{"formula": "Al2IrRu3Ti2", "sg": "No. 119", "xc": "PBEsol", "ΔH_f [eV atom⁻¹]": -0.85}
{"formula": "CaHgNi4", "sg": "F-43m", "xc": "HSE06", "remark": "doubtful: the cells may be in different spin or electronic states, so their differences needn't come from the stated change", "ΔH_f [eV atom⁻¹]": -0.10}
{"formula": "CoTaGe", "sg": "No. 186", "xc": "PBEsol", "ΔH_f [eV atom⁻¹]": -0.46}
{"formula": "LiCdSb", "sg": "F-43m", "xc": "PET-MAD-S 1.6 (machine-learned potential)", "ΔH_f [eV atom⁻¹]": -0.48}
{"formula": "ordered Mg0.5Cd0.5Se0.25Te0.75", "sg": "No. 38", "xc": "PET-OMat-S (machine-learned potential)", "ΔH_f [eV atom⁻¹]": -0.72}
{"formula": "Sc2B3N5", "sg": "No. 44", "xc": "r2SCAN+SOC", "ΔH_f [eV atom⁻¹]": -1.17}
{"formula": "Zn4BeS4Se", "sg": "No. 44", "xc": "PET-OMat-S (machine-learned potential)", "ΔH_f [eV atom⁻¹]": -0.81}
{"formula": "AlIrMo3Ti3", "sg": "No. 146", "xc": "r2SCAN+D3(BJ)", "ΔH_f [eV atom⁻¹]": -0.44}
{"formula": "Na2BaSrSb2", "sg": "P-4m2", "xc": "HSE06", "ΔH_f [eV atom⁻¹]": -0.91}
{"formula": "MgCa2Te2S", "sg": "No. 71", "xc": "WC", "ΔH_f [eV atom⁻¹]": -1.59}
{"formula": "Pt3Hf2", "sg": "No. 139", "xc": "HSE06", "ΔH_f [eV atom⁻¹]": -1.27}
{"formula": "Pt2Hf", "sg": "No. 139", "xc": "r2SCAN+D3(BJ)+SOC", "ΔH_f [eV atom⁻¹]": -1.07}
{"formula": "BaIn2AgZn", "sg": "I4mm", "xc": "AM05", "ΔH_f [eV atom⁻¹]": -0.30}
{"formula": "ordered Sn0.25Si1.25Ge0.5C", "sg": "No. 156", "xc": "SCAN", "remark": "doubtful: it includes the strain energy of another functional's geometry", "ΔH_f [eV atom⁻¹]": 0.32}
{"formula": "AlTaO4 (aluminium tantalate)", "sg": "No. 109", "xc": "LDA", "remark": "doubtful: it includes the strain energy of another functional's geometry", "ΔH_f [eV atom⁻¹]": -3.27}
{"formula": "Sn4PbSeTe4", "sg": "No. 107", "xc": "optB88-vdW", "ΔH_f [eV atom⁻¹]": -0.36}
{"formula": "ordered Cd0.75Zn0.25S", "sg": "No. 160", "xc": "r2SCAN+SOC", "remark": "doubtful: it includes the strain energy of another functional's geometry", "ΔH_f [eV atom⁻¹]": -0.84}
{"formula": "ZrTiCGe", "sg": "No. 187", "xc": "HSE06", "ΔH_f [eV atom⁻¹]": -0.90}
{"formula": "ordered Sc0.375In0.375Ga0.25N", "sg": "No. 10", "xc": "LDA", "remark": "doubtful: it includes the strain energy of another functional's geometry", "ΔH_f [eV atom⁻¹]": -1.10}
{"formula": "TiMo2Al9", "sg": "Fmmm", "xc": "vdW-DF3-opt1", "ΔH_f [eV atom⁻¹]": -0.35}
{"formula": "Rb2TeO4 (rubidium tellurate)", "sg": "No. 139", "xc": "LDA", "ΔH_f [eV atom⁻¹]": -1.72}
{"formula": "SrTiN2", "sg": "R-3m", "xc": "r2SCAN", "ΔH_f [eV atom⁻¹]": -1.33}
{"formula": "SnMnSr", "sg": "No. 129", "xc": "r2SCAN+rVV10", "ΔH_f [eV atom⁻¹]": -0.58}
{"formula": "Nb2ScB6", "sg": "No. 191", "xc": "MS2", "remark": "doubtful: it includes the strain energy of another functional's geometry", "ΔH_f [eV atom⁻¹]": -0.86}
{"formula": "ordered In1.5Ga1.5N2As", "sg": "No. 156", "xc": "HSE06", "remark": "doubtful: it includes the strain energy of another functional's geometry", "ΔH_f [eV atom⁻¹]": -0.04}
{"formula": "BaTa2O6 (barium metatantalate)", "sg": "No. 55", "xc": "r2SCAN+rVV10", "remark": "doubtful: it includes the strain energy of another functional's geometry", "ΔH_f [eV atom⁻¹]": -3.36}
{"formula": "La2Cu", "sg": "R-3m", "xc": "LDA", "remark": "doubtful: it includes the strain energy of another functional's geometry", "ΔH_f [eV atom⁻¹]": 0.14}
{"formula": "Hf2Zn2S5O", "sg": "No. 1", "xc": "r2SCAN", "ΔH_f [eV atom⁻¹]": -1.58}
{"formula": "Pt2Nb", "sg": "No. 139", "xc": "LDA", "ΔH_f [eV atom⁻¹]": -0.65}
{"formula": "Ba2RuH6", "sg": "Fm-3m", "xc": "PBEsol", "ΔH_f [eV atom⁻¹]": -0.61}
{"formula": "BiPbF5", "sg": "No. 15", "xc": "PBEsol", "ΔH_f [eV atom⁻¹]": -2.32}
{"formula": "ZrSc2In", "sg": "No. 123", "xc": "SOGGA", "ΔH_f [eV atom⁻¹]": -0.28}